{"formula": "titanium vanadium boride TiV3B8", "sg": "P6/mmm, no. 191", "xc": "DFT (r2SCAN)", "D_calc [g/cc]": 5.01, "E_hull (compound itself excluded from the hull) [meV atom⁻¹]": 2, "E_coh per atom [eV atom⁻¹]": 6.54, "DOS at EF [per eV per atom]": 0.33}
{"formula": "TiPN3", "sg": "C2/c, no. 15", "xc": "r2SCAN, without spin-orbit coupling, over all directions", "conduction-band effective mass [m₀]": 1.20}
{"formula": "Zr-Co-Al compound Zr6CoAl2", "sg": "P-62m, no. 189", "xc": "DFT (r2SCAN)", "atomic volume [Å³ per atom]": 20.2}
{"formula": "Cu2CoTeO6", "sg": "Ibca", "xc": "r2SCAN+U+rVV10", "remark": "the magnetic order is undecided", "maximum on-site magnetic moment [μ_B]": 2.56, "magnetisation μ0M [T]": 0.11, "energy of the lowest non-ferromagnetic order relative to the ferromagnetic state [meV per magnetic atom]": -9}
{"formula": "Hg3CdTe4", "sg": "P-43m", "xc": "DFT (r2SCAN)", "incompressibility [GPa]": 40}
{"formula": "CuAu-I InAlAs2", "xc": "HSEsol", "net magnetization [μ_B/atom]": 0.00}
{"formula": "lutetium copper sulfide LuCu3S3", "sg": "R-3, no. 148", "xc": "DFT (r2SCAN)", "electronic dielectric permittivity εel (r2SCAN meta-GGA)": 8.67}
{"formula": "Ta-Mo compound Ta3Mo5", "sg": "P4/mmm, no. 123", "xc": "DFT (r2SCAN)", "net magnetization [μ_B/atom]": 0.00}
{"formula": "AgCuZnSnSe4", "sg": "I-4", "xc": "hybrid DFT (HSE06)", "net magnetization [μ_B/atom]": 0.00}
{"formula": "copper iron oxide CuFeO3", "sg": "R-3, no. 148", "xc": "r2SCAN+U, quasi-harmonic to first order", "directionally averaged coefficient of linear thermal expansion αL at room temperature from r2SCAN+U [ppm/°C]": 7.3, "linear expansion coefficient α averaged over 300–1000 K using r2SCAN with a Hubbard U correction [ppm/°C]": 8.9, "mode-averaged Gruneisen parameter ⟨γ⟩ at room temperature calculated with r²SCAN+U": 1.34, "r2SCAN+U thermal pressure coefficient at room temperature [MPa/K]": 4.40, "αa(300 K) from r2SCAN+U [ppm/°C]": 6.7, "axial thermal expansivity αb (r²SCAN+U, T = 300 K) [ppm/°C]": 6.7}
{"formula": "strontium nickel oxide Sr3Ni2O5", "sg": "Immm, no. 71", "xc": "r2SCAN+U", "net magnetization [μ_B/atom]": 0.00}
{"formula": "thortveitite-type Ca2As2O7 (111) surface", "xc": "DFT (r2SCAN)", "E_surf [J m⁻²]": 0.82}
{"formula": "LuCuAsO", "sg": "P4/nmm, no. 129", "xc": "r2SCAN+rVV10", "heat of formation [eV atom⁻¹]": -1.87}
{"formula": "Sc-Zr-Ga compound Sc5Zr5Ga6", "sg": "Amm2, no. 38", "xc": "DFT (r2SCAN)", "net magnetization [μ_B/atom]": 0.00}
{"formula": "Ti-Nb-Al compound Ti3NbAl2", "sg": "P-3m1, no. 164", "xc": "r2SCAN+rVV10, from the optical spectrum", "plasma frequency of the conduction electrons [eV]": 2.91}
{"formula": "zinc beryllium telluride ZnBe3Te4", "sg": "I-42m, no. 121", "xc": "DFT (r2SCAN)", "atomic volume [Å³ per atom]": 24.1}
{"formula": "Sr-Pd-Ag compound SrPd2Ag3", "sg": "P6/mmm, no. 191", "xc": "DFT (r2SCAN)", "λ⟨ω²⟩ [meV²]": 22.4, "logarithmic moment ω_log of the Eliashberg spectral function at the r2SCAN level, after any spin-orbit correction [meV]": 9.3}
{"formula": "CaPd4P2", "sg": "P42/mnm", "xc": "DFT (r2SCAN)", "heat of formation [eV atom⁻¹]": -0.79}
{"formula": "Pd5Ge", "sg": "C2/m", "xc": "r2SCAN+rVV10", "shear modulus μ [GPa]": 50, "tensile modulus [GPa]": 137}
{"formula": "silver zinc gallium sulfide AgZn2GaS4", "sg": "I-42m, no. 121", "xc": "DFT (r2SCAN)", "a-axis lattice thermal conductivity at room temperature (r2SCAN, phonon BTE) [W m-1 K-1]": 4.96, "κ_lat,b (300 K, BTE, r2SCAN) [W m-1 K-1]": 4.96, "c-axis lattice thermal conductivity at room temperature from the Boltzmann transport equation with r2SCAN [W m-1 K-1]": 4.23, "cutoff MFP giving half of the total lattice thermal conductivity at room temperature by the BTE with the r2SCAN meta-GGA [nm]": 93.4, "r2SCAN-BTE orientationally averaged lattice thermal conductivity at room temperature in the isotopically pure limit [W m-1 K-1]": 4.78, "r2SCAN BTE 4ph share of heat-carrying phonon scattering at room temperature [%]": 24.0}
{"formula": "manganese niobium oxide Mn3Nb6O11", "sg": "P-3m1, no. 164", "xc": "Boltzmann equation in r2SCAN+U", "wave-like tunneling fraction of the lattice thermal conductivity at room temperature from the Boltzmann transport equation with r2SCAN+U [%]": 2.51, "average frequency-normalised phonon broadening at room temperature at the r2SCAN+U level [%]": 1.1}
{"formula": "calcium silver sulfide CaAg2S2", "sg": "P-3m1, no. 164", "xc": "hybrid DFT (HSE06)", "calculated Eg [eV]": 1.89}
{"formula": "wurtzite MgTe", "sg": "P63mc", "xc": "HSEsol", "net magnetization [μ_B/atom]": 0.00}
{"formula": "La-Mg-Rh compound LaMg11Rh", "sg": "C2/m, no. 12", "xc": "r2SCAN with the coupling to phonons", "Sommerfeld constant from r2SCAN with any spin-orbit coupling correction included [mJ/(mol K²)]": 20.32}